Simulation summary

formula & space group & system & theory & remark & result \\
\hline
AlCo$_2$Fe$_2$(0001) & R$\bar{3}$m, No. 166 & d$_{slab}$ = 4.1 Å & DFT (PBEsol) & - & average nearest-neighbor distance 2.293 Å; distance between the top and bottom atomic planes of the slab 3.016 Å; minimum interatomic distance 2.265 Å \\
Ga$_2$S$_4$Se & I4/m, No. 87 & - & HSE06 hybrid DFT & doubtful: two programs disagree under PBEsol & average nearest-neighbor distance 2.327 Å \\
Sc4NiCu2Ga & R-3m & (11-20) surface, 9.1 Å film & r2SCAN meta-GGA & - & average nearest-neighbor distance 2.630 Å; distance between the top and bottom atomic planes of the slab 7.258 Å; minimum interatomic distance 2.521 Å \\
Cu$_2$La$_4$O(1 0 0) & I4/mmm, No. 139 & d$_{slab}$ = 7.4 Å & r2SCAN meta-GGA & - & average nearest-neighbor distance 2.637 Å; distance between the top and bottom atomic planes of the slab 5.323 Å; minimum interatomic distance 2.493 Å \\
S$_4$SnTi(1 1 0) & Imma, No. 74 & d$_{slab}$ = 5.0 Å & r2SCAN meta-GGA & - & average nearest-neighbor distance 2.349 Å; distance between the top and bottom atomic planes of the slab 3.342 Å; minimum interatomic distance 2.258 Å \\
scandium monotelluride (ScTe) & P4/nmm, No. 129 & (1 1 0)-oriented surface, d$_{slab}$ = 8.4 Å & r2SCAN meta-GGA & - & average nearest-neighbor distance 2.820 Å; distance between the top and bottom atomic planes of the slab 6.177 Å; minimum interatomic distance 2.741 Å \\
Co$_4$Ge$_6$Sr(0 0 1) & I$\bar{4}$2m, No. 121 & d$_{slab}$ = 4.3 Å & r2SCAN meta-GGA & - & average nearest-neighbor distance 2.439 Å; distance between the top and bottom atomic planes of the slab 3.684 Å; minimum interatomic distance 2.378 Å \\
Au$_5$Cu$_4$Ga$_2$(1 0 0) & C2/m, No. 12 & d$_{slab}$ = 8.5 Å & r2SCAN meta-GGA & - & average nearest-neighbor distance 2.577 Å; distance between the top and bottom atomic planes of the slab 8.109 Å; minimum interatomic distance 2.446 Å \\
Co$_2$Si$_3$(0001) & P$\bar{3}$m1, No. 164 & d$_{slab}$ = 4.6 Å & r2SCAN meta-GGA & - & average nearest-neighbor distance 2.319 Å; distance between the top and bottom atomic planes of the slab 3.142 Å; minimum interatomic distance 2.319 Å \\
MoNi$_5$Pt$_6$ & - & (001)-oriented film, film thickness ca. 11 Å, Miller indices {110} in the underlying tetragonal lattice, Pd substitution at the outermost Ni positions & DFT (PBEsol) & - & average nearest-neighbor distance 2.604 Å; vertical distance between the top and bottom atoms 9.780 Å; distance from a substituted site to the nearest host atom in the film 2.605 Å \\
Ag$_4$NiSc$_5$ & - & (110)-oriented film, approximately 9 Å thick, indexed in the ordered unit cell, with Cd on the outermost Ag sites & DFT (PBEsol) & - & average nearest-neighbor distance 2.781 Å; vertical distance between the top and bottom atoms 7.564 Å; distance from a substituted site to the nearest host atom in the film 2.908 Å \\
NbPd$_8$Ti$_2$(0 0 1) & C2/m, No. 12 & d$_{slab}$ = 12.0 Å & r2SCAN meta-GGA & - & average nearest-neighbor distance 2.615 Å; distance between the top and bottom atomic planes of the slab 11.22 Å; minimum interatomic distance 2.483 Å \\